Be on B's site next to C on N's site in h-BN (P63/mmc) (at the measured lattice, charge 0, spin 1, about C2v symmetry, nucleus: B with 3 N at 1.44 to 1.45 Å, 3.74 Å from the atom with the most spin, mean of 2 alike) was studied in HSE (remark: the ground state is unsure; in a test radical the isotropic part was over 25% off the all-electron value), where its a_iso(¹¹B) equals 3.46 MHz and its ¹¹B anisotropic hyperfine constant b (A∥ = a + 2b) equals 0.98 MHz.